DFT results

B3LYP-D4/C-PCM predicts that the second transition state in the aqueous cleavage of the Si-C bond of SiF3-CH2SiH3 (a cluster model of SiC or SiCO) by HF with H3O⁺ (3 further explicit waters, etchant at 1 mol/L, its parts already together, associative path; at this point: Si-C breaks and H transfer) has a Si–C distance to the leaving group of 1.939 angstrom and a magnitude of the imaginary vibrational frequency of 566 cm^-1.